Computed values

Within r²SCAN, RhMnP [#62] is found to have an average DOS within approximately ±0.4 eV of the Fermi level of 0.371 states/eV per atom, a spin polarisation near the Fermi level of -11.73 % and a largest local magnetic moment (spin contribution) of 3.652 μ_B. The (10-10) surface of SrAgIn [P-62m] (6.7 Å film) was studied in HISS, where its calculated electronic band gap equals 0.0 eV.